Simulation summary

Within r2SCAN meta-GGA, KPdF3 (space group Pnma) is found to have a maximum local magnetic moment of 1.24 μB and a saturation magnetisation μ_0M_s of 0.00 T.

Ca2CrO4 (space group Pnma, no. 62) was studied in r2SCAN+U, where its formation enthalpy equals -2.86 eV atom⁻¹.

W2Cl7 (space group C2, no. 5) was studied in a test of r2SCAN+U+rVV10's magnetic order (no splitting calculated), where its HSE06 mean altermagnetic band splitting equals 0.000 eV.

DyRu2Si2 (space group I4/mmm, no. 139) was studied in DFT (PBE) (remark: 4f moments left out), where its net spin moment equals 0.00 Bohr magnetons per atom.

Within DFT (PBEsol), D022 niobium trialuminide (compare: elements) is found to have a PBEsol band gap of 0.00 eV. As measured, NbAl3 (phase not stated) has a band gap of 0 eV (metallic, no gap).

YbBrF (space group P4/nmm, no. 129) was studied in HSE06 hybrid DFT, where its theoretical E_g^dir equals 3.12 eV.

Within r2SCAN meta-GGA, Li3ScSb2 (space group P-3m1, no. 164) is found to have a crystal density of 4.34 g cm⁻³, an energy above the convex hull of competing phases of 11 meV per atom, a cohesive energy per atom of 3.17 eV atom⁻¹ and a Fermi-level density of states of 0.06 per eV per atom.

M'-thulium tantalate was studied in r2SCAN meta-GGA, where its crystal density equals 9.62 g cm⁻³ and its energy above the convex hull of competing phases equals -65 meV per atom.

Li5Cu3S4 (space group Pm, no. 6) was studied in DD-r2SCANH with spin-orbit coupling, where its bandgap difference (lowest direct − fundamental, DD-r2SCANH) equals 0.00 eV.

Cs2ThF6 (space group P-3m1, no. 164) was studied in r2SCAN meta-GGA, where its crystal density equals 5.25 g cm⁻³ and its cohesive energy per atom equals 5.19 eV atom⁻¹.

dibromogermane (GeH2Br2) (space group P-1, no. 2) was studied in r2SCAN+D4, where its net spin moment equals 0.00 Bohr magnetons per atom.

Within r2SCAN meta-GGA, η-manganese(II) nitride is found to have a formation enthalpy of -0.58 eV atom⁻¹. As measured, it has a formation enthalpy of -191.6 kJ/mol (η, 298 K).